Calculated properties

- decomposition of surface-bound MoOCl<sub>4</sub> to surface-bound MoOCl<sub>3</sub> and Cl on Mo(110) with 10.7 coadsorbed Si atoms per nm², A = 1.12 nm²: harmonic transition-state theory on rev-vdW-DF2 (remark: this method missed its lab check on clean surfaces' barriers; may be too fast, as any rise to the separated fragments isn't counted) log10 of the reactive uptake coefficient per gas-surface collision at T = 300 °C 0.0
- reaction Ir(EtCp)(cod)* → Ir(cod)* + (EtCp)* on Ir(111) precovered with 1.2 (EtCp) per nm², 1.61 nm² cell, cod: 1,5-cyclooctadiene: harmonic transition-state theory on optB88-vdW//rev-vdW-DF2 (remark: the same calculation in rev-vdW-DF2 missed its lab check on clean surfaces' barriers; the barrier may be too high, as the path starts above the reactants' lowest state; any barrier to entering the layer is left out; the saddle is mainly another motion than the bond's breaking; may be too fast, as any rise to the separated fragments isn't counted) log10 of the reactive sticking coefficient at 300 °C, neglecting site blocking by the layer -2.2
- reaction Ru(acac)3* → Ru(CH3C(O)CHC(CH2)O)(acac)2* + H* on Ru(0001) precovered with 0.6 acac per nm², 1.59 nm² cell, acac: acetylacetonate: harmonic transition-state theory on r2SCAN+rVV10//rev-vdW-DF2 (remark: the same calculation in rev-vdW-DF2 missed its lab check on clean surfaces' barriers; any barrier to entering the layer is left out; may be too fast, as any rise to the separated fragments isn't counted) log10 of the reactive sticking coefficient at 300 °C, neglecting site blocking by the layer 0.0
- the reaction CH3OH* → CH2OH* + H* on Rh(111) precovered with 6.0 CO per nm², 1.01 nm² cell: harmonic transition-state theory on optB88-vdW//rev-vdW-DF2 (remark: the same calculation in rev-vdW-DF2 missed its lab check on clean surfaces' barriers; any barrier to entering the layer is left out) log10 of the reactive sticking coefficient at 300 °C, neglecting site blocking by the layer -0.8